Calculations on Bi in the Mo Σ17 (530)[001] symmetric tilt GB (bcc) (replacing Mo at the most compressed boundary site, coverage of one solute atom per 0.87 nm²) with DFT-r2SCAN (remark: this method missed its lab check) yield a solute segregation energy, referenced to a substitutional site in bulk Mo (negative values favour segregation) of -0.34 eV.